Compound, Space group, System, Method, Remark, Result
AsB2Ni5Zn2, "P4/mbm, #127", -, r2SCAN, -, density 8.17 g/cm3; energy above the convex hull of competing phases 100 meV atom⁻¹; energy of cohesion 4.34 eV per atom; density of states at the Fermi level 0.47 per eV per atom
theta-copper dialuminide, -, -, r2SCAN, -, magnetic moment per atom 0.0 μB per atom
Ba3Ca3Ga2Ir, "P-62m, #189", -, r2SCAN, -, E_f -0.3 eV per atom
CdCu5H4O24Si8, "P-1, #2", -, r²SCAN+U+rVV10, the magnetic order is undecided, energy gain of the FM state over the most stable alternative spin configuration -9 meV per magnetic atom
AlBMgO5Zn, "Pmc21, #26", (100) surface, r2SCAN, -, ionization energy 6.3 eV
Li2TiS3, C2/m, -, r²SCAN+rVV10, -, compression modulus 57 GPa
NaOs3Si3Y, "P4/nmm, #129", -, r2SCAN, -, mean specific surface energy of the Wulff polyhedron 0.60 J/m^2; largest {hkl} Wulff area fraction 80 %; Wulff shape flatness 7.8; elongation of the equilibrium morphology 1; Wulff crystal sphericity 0.50; formation energy of a 5 nm nanoparticle -0.401 eV per atom
C3PbZr4, "P63/mmc, #194", (0001) surface, r2SCAN, -, surface energy σ 1.6 J/m^2
Li2N2Ti, "Ibca, #73", -, r2SCAN, -, shear modulus μ 63 GPa; Young's modulus (Y) 157 GPa
GaIn2Ni2, "P-3m1, #164", "(01-11) surface, non-spin-polarized", r2SCAN, -, surface energy σ 1.2 J/m^2
BaBAsO5, P3121, neutral O vacancy, r2SCAN, -, change in total cell magnetization due to one vacancy 0.00 Bohr magnetons
AsRuSb, "Pmn21, #31", -, r²SCAN+rVV10, -, compression modulus 147 GPa
Ba5Ge3, "P4/ncc, #130", -, r2SCAN, -, shear modulus μ 15 GPa; Young's modulus (Y) 37 GPa
CoKO2, "P4/nmm, #129", -, r²SCAN+U, -, E_f -1.4 eV per atom
PtSbTe, P213, (100) surface, RPBE, -, adsorption energy of atomic carbon at the GGA-RPBE level 4.54 eV; RPBE adsorption energy of CH3 1.02 eV; RPBE adsorption energy of C relative to that of CH3 3.52 eV
ScTi6Ru7, R-3, -, r2SCAN, -, shear modulus μ 110 GPa; Young's modulus (Y) 281 GPa